Compound, Space group, Theory, Shear modulus [GPa], Young's modulus [GPa]
La8Sn4O3, P4mm, DFT (r2SCAN), 35, 88